PW6B95-D3(BJ)//ωB97X-D3(BJ) run on product complex of the gas-phase abstraction Al(CH3CH(CH3)O)(CH3)2 + O → Al(CH3CH(CH2)O)(CH3)2 + OH, on the triplet surface (remark: not checked against measurements) finished: H − H(separated reactants) at 298 K = -219.1 kJ/mol
ωB97M-V//ωB97X-D3(BJ) run on reactant adduct Sc(N(CH3)2)3···OH of the gas-phase abstraction leading to Sc(CH3NCH2)(N(CH3)2)2 + H2O, spin multiplicity 2 (remark: not checked against measurements) finished: H − H(separated reactants) at 298 K = -303.0 kJ/mol
PBE0-D3(BJ)//ωB97X-D3(BJ) run on reactant complex of the gas-phase ligand exchange Co(tmeda)Cl2 + AlH(CH3)2 → CoH(tmeda)Cl + Al(CH3)2Cl, quartet; tmeda: tetramethylethylenediamine (remark: not checked against measurements) finished: H − H(separated reactants) at 298 K = -95.0 kJ/mol
ωB97M-V//ωB97X-D3(BJ) run on pre-reactive complex for gas-phase ligand exchange between NbH2Cl3 and SiH4 to form NbH3Cl2 and SiH3Cl, spin singlet (remark: not checked against measurements) finished: H − H(separated reactants) at 298 K = -9.3 kJ/mol
r2SCAN-D4//ωB97X-D3(BJ) run on product complex of the vapor-phase ligand redistribution RuHCl3 + BH3 → RuH2Cl2 + BH2Cl, spin singlet (remark: not checked against measurements; a ground state's spin is unsure) finished: H − H(separated reactants) at 298 K = -140.5 kJ/mol
PW6B95-D3(BJ)//ωB97X-D3(BJ) run on the reactant complex of the gas-phase ligand exchange TaH3(CH3O)2 + AlH3 → TaH4(CH3O) + AlH2(CH3O), singlet (remark: not checked against measurements) finished: H − H(separated reactants) at 298 K = -171.3 kJ/mol
PW6B95-D3(BJ)//ωB97X-D3(BJ) run on reactant complex (RC) of the protolysis ScBr2I(g) + HI(g) → ScBrI2(g) + HBr(g), spin singlet (remark: not checked against measurements) finished: H − H(separated reactants) at 298 K = -59.5 kJ/mol
PBE0-D3(BJ)//ωB97X-D3(BJ) run on product complex of the vapor-phase ligand redistribution Ti(CH3)Cl3 + Zn(C2H5)2 → Ti(C2H5)(CH3)Cl2 + Zn(C2H5)Cl, spin singlet (remark: not checked against measurements) finished: H − H(separated reactants) at 298 K = -46.4 kJ/mol
PBE0-D3(BJ)//ωB97X-D3(BJ) run on product complex of the gas-phase protolysis Mo((CH3)3CN)2(N(CH3)2)2 + CH3CH(CH3)OH → Mo(CH3CH(CH3)O)((CH3)3CN)2(N(CH3)2) + HN(CH3)2, spin singlet (remark: not checked against measurements) finished: H − H(separated reactants) at 298 K = -63.5 kJ/mol
r2SCAN-D4//ωB97X-D3(BJ) run on reactant complex (RC) of the protolysis Ta(OH)2F3(g) + H2O(g) → Ta(OH)3F2(g) + HF(g), spin singlet (remark: not checked against measurements) finished: H − H(separated reactants) at 298 K = -71.6 kJ/mol
r2SCAN-D4//ωB97X-D3(BJ) run on reactant complex of the gas-phase ligand exchange Cu(iPr-amd) + BCl3 → CuCl + BCl2N(C(CH3)(NCH(CH3)2))(CH(CH3)2), singlet; iPr-amd: N,N'-diisopropylacetamidinate (remark: not checked against measurements) finished: H − H(separated reactants) at 298 K = -147.8 kJ/mol
r2SCAN-D4//ωB97X-D3(BJ) run on reactant-side minimum of Rh(acac)(CO) + HF = RhH(acac)F(CO), a gas-phase oxidative addition, singlet; acac: acetylacetonate (remark: not checked against measurements) finished: H − H(separated reactants) at 298 K = -66.3 kJ/mol